DFT results

non-crystalline InGaZnO4 formed by cooling at 270 kelvin per picosecond, O atom (bonded to 1 In, 1 Ga and 1 Zn; 2.71 Å from the defect) at an O vacancy holding two H (charge 0; as two H on metals; the missing O was bonded to 3 Zn; nearest metals Zn at 1.6 Å, Zn at 2.1 Å, Zn at 2.3 Å, Zn at 3.1 Å and In at 3.7 Å) by LAK on r²SCAN geometries (remark: such values missed their lab check; a learned potential made the glass) -> ¹⁷O C_Q 3.34 MHz